Simulation summary

According to RPBE//rev-vdW-DF2, CNH2(ads) → NH2(ads) + C(ads) on Mo(321) (remark: not checked against measurements) has a reaction energy with each species adsorbed separately of -1.16 eV.
According to optB88-vdW//r²SCAN+rVV10, the reaction HfI4 → HfI3* + I* at a full inhibitor layer of acetic acid (bound by AcOH → C2H3O2* + ½ H2; 7.6 per nm²), less one molecule per cell, on pristine Ru(0001) (lateral cell area: 1.57 nm²) (remark: not checked against measurements) has an energy change of reaction from isolated reactants to adsorbed products of -2.01 eV.